First-principles data

r2SCAN gives an O atom (bonded to 1 In and 3 Zn; 2.74 Å from the defect) at an O vacancy holding one H (charge -1; as H on metal; the missing O was bonded to 1 In and 3 Zn; nearest metals In at 1.7 Å, Zn at 1.9 Å, Zn at 2.0 Å, Zn at 2.2 Å and Zn at 3.1 Å) in a-InZnO (In:Zn = 1:3) (remark: such values missed their lab check; a learned potential made the glass; it may ionize in a larger cell; metals trap two of the electrons, and in HSE06 such forms are almost never as stable as charge +1) a C_Q (e²qQ/h) of ¹⁷O of -4.03 MHz and an EFG tensor asymmetry of 0.57.
r2SCAN gives an O atom (bonded to 2 In, 1 Ga and 1 Zn; 3.44 Å from the defect) at interstitial H (charge +1; as a hydroxyl; nearest metals Zn at 2.3 Å, In at 2.4 Å, Ga at 2.6 Å, In at 2.6 Å and Ga at 2.8 Å) in amorphous In-Ga-Zn oxide (In:Ga:Zn = 1:2:1) (remark: such values missed their lab check; a learned potential made the glass) a C_Q (e²qQ/h) of ¹⁷O of 1.27 MHz and an EFG tensor asymmetry of 0.54.
r2SCAN predicts that an O atom (bonded to 3 Ga; 3.33 Å from the defect) at interstitial H (charge +1; as a hydroxyl; nearest metals Ga at 2.3 Å, Ga at 2.7 Å, In at 2.7 Å, Ga at 2.8 Å and Ga at 2.9 Å) in amorphous In-Ga oxide (In:Ga = 1:2) (remark: such values missed their lab check; a learned potential made the glass; includes a lasting rearrangement of the glass) has a C_Q (e²qQ/h) of ¹⁷O of 6.58 MHz and an EFG tensor asymmetry of 0.24.
r2SCAN predicts that an O atom (bonded to 2 In, 1 Ga and 1 Zn at 1.85 to 2.25 Å) in non-crystalline In–Ga–Zn oxide with [In]:[Ga]:[Zn] = 3:1:1 (quenched structure 8, no defects) (remark: such values missed their lab check; a learned potential made the glass) has a C_Q (e²qQ/h) of ¹⁷O of 2.65 MHz and an EFG tensor asymmetry of 0.64.
r2SCAN predicts that an O atom (bonded to 2 Ga and 2 Zn; to 3 Ga and 1 Zn without the defect; 1.51 Å from the defect) at an O vacancy holding one H (charge +1; as H on metal; the missing O was bonded to 1 Ga and 3 Zn; nearest metals Zn at 2.0 Å, Zn at 2.0 Å, Ga at 2.1 Å, Zn at 2.1 Å and Ga at 3.2 Å) in a-GaZnO (Ga:Zn = 1:1) (remark: such values missed their lab check; a learned potential made the glass) has a C_Q (e²qQ/h) of ¹⁷O of -3.89 MHz and an EFG tensor asymmetry of 0.57.
HSE06 on r²SCAN geometries predicts that an O atom (bonded to 2 In, 1 Ga and 1 Zn at 1.94 to 2.30 Å) in non-crystalline In–Ga–Zn oxide with [In]:[Ga]:[Zn] = 4:1:1 (quenched structure 7, no defects) (remark: such values missed their lab check; a learned potential made the glass) has a C_Q (e²qQ/h) of ¹⁷O of 3.15 MHz.
LAK on r²SCAN geometries gives an O atom (bonded to 1 Ga and 3 Zn; to 1 Ga and 2 Zn without the defect; 3.51 Å from the defect) at interstitial H (charge -1; as a hydroxyl; nearest metals Zn at 2.4 Å, Zn at 2.5 Å, Zn at 2.6 Å, Zn at 2.6 Å and Ga at 3.2 Å) in a-GaZnO (Ga:Zn = 1:2) (remark: such values missed their lab check; a learned potential made the glass; metals trap two of the electrons, and in HSE06 such forms are almost never as stable as charge +1; includes a lasting rearrangement of the glass) a C_Q (e²qQ/h) of ¹⁷O of -2.29 MHz.
HSE06 on r²SCAN geometries gives an O atom (of a hydroxyl; neighbours In at 2.18 Å (which has 5 O), In at 2.18 Å (6 O), In at 2.39 Å (6 O); H at 0.976 Å; 0.98 Å from the defect) at interstitial H (charge +1; as a hydroxyl; nearest metals In at 2.5 Å, In at 2.6 Å, In at 2.7 Å, Ga at 2.8 Å and Ga at 2.8 Å) in a-InGaO (In:Ga = 1:1) (remark: such values missed their lab check; a learned potential made the glass; includes a lasting rearrangement of the glass) a C_Q (e²qQ/h) of ¹⁷O of -5.23 MHz and an EFG tensor asymmetry of 0.58.
LAK on r²SCAN geometries predicts that an O atom (bonded to 3 In; 3.02 Å from the defect) at an O vacancy holding two H (charge 0; as two H on metals; the missing O was bonded to 2 In, 1 Ga and 1 Zn; nearest metals In at 2.0 Å, Ga at 2.3 Å, Zn at 2.6 Å, In at 2.6 Å and Zn at 3.5 Å) in amorphous InGaZnO4 of low density (4.75 g/cm³) (remark: such values missed their lab check; a learned potential made the glass; includes a lasting rearrangement of the glass) has a C_Q (e²qQ/h) of ¹⁷O of 4.86 MHz.
HSE06 on r²SCAN geometries gives an O atom (bonded to 3 Ga; 3.70 Å from the defect) at interstitial H (charge +1; as a hydroxyl; nearest metals Ga at 2.3 Å, Ga at 2.5 Å, Ga at 2.6 Å, Ga at 3.0 Å and Ga at 3.2 Å) in a-InGaO (In:Ga = 1:5) (remark: such values missed their lab check; a learned potential made the glass) a C_Q (e²qQ/h) of ¹⁷O of 5.91 MHz.
LAK on r²SCAN geometries predicts that an O atom (bonded to 2 In, 1 Ga and 1 Zn; 2.72 Å from the defect) at an O vacancy (charge 0; the missing O was bonded to 3 In and 1 Zn; nearest metals In at 1.9 Å, Zn at 1.9 Å, In at 2.1 Å, In at 3.2 Å and Zn at 3.5 Å) in non-crystalline In–Ga–Zn oxide with [In]:[Ga]:[Zn] = 3:2:1 (remark: such values missed their lab check; a learned potential made the glass; it may ionize in a larger cell) has a C_Q (e²qQ/h) of ¹⁷O of 3.54 MHz.
HSE06 on r²SCAN geometries gives an O atom (bonded to 3 Ga; 2.45 Å from the defect) (the lower in coupling of 2 such) at an O vacancy holding one H (charge -1; as H on metal; the missing O was bonded to 3 Ga; nearest metals Ga at 1.7 Å, Ga at 1.9 Å, Ga at 2.1 Å, Ga at 3.1 Å and Ga at 3.3 Å) in Ga2O3 in the amorphous state (remark: such values missed their lab check; a learned potential made the glass; metals trap two of the electrons; includes a lasting rearrangement of the glass) a C_Q (e²qQ/h) of ¹⁷O of 5.41 MHz.
HSE06 on r²SCAN geometries predicts that an O atom (bonded to 2 In and 3 Zn; 3.25 Å from the defect) at an O vacancy holding one H (charge +1; as H on metal; the missing O was bonded to 4 Zn; nearest metals Zn at 1.9 Å, Zn at 1.9 Å, Zn at 2.4 Å, Zn at 3.1 Å and Zn at 3.2 Å) in a-InZnO (In:Zn = 1:2) (remark: such values missed their lab check; a learned potential made the glass) has a C_Q (e²qQ/h) of ¹⁷O of -2.19 MHz.
HSE06 on r²SCAN geometries predicts that an O atom (bonded to 3 In and 1 Ga at 2.08 to 2.22 Å) in a-InGaO (In:Ga = 2:1) (quenched structure 6, no defects) (remark: such values missed their lab check; a learned potential made the glass) has a C_Q (e²qQ/h) of ¹⁷O of 1.39 MHz.
HSE06 on r²SCAN geometries gives an O atom (bonded to 3 Ga at 1.84 to 1.93 Å) (the higher in coupling of 2 such) in a-GaZnO (Ga:Zn = 2:1) (quenched structure 5, no defects) (remark: such values missed their lab check; a learned potential made the glass) a C_Q (e²qQ/h) of ¹⁷O of 6.00 MHz.
HSE06 on r²SCAN geometries gives an O atom (bonded to 2 In and 1 Ga at 1.84 to 2.25 Å) in a-InGaO (In:Ga = 3:1) (quenched structure 6, no defects) (remark: such values missed their lab check; a learned potential made the glass) a C_Q (e²qQ/h) of ¹⁷O of 4.69 MHz.